Calculated properties

Task: estimate the PET-OMAD-S (machine-learned potential) result for a sheet of WMoTeS3.
Answer: energy of mixing from WMoTe4 and WMoS4 as such sheets -31.62 meV/atom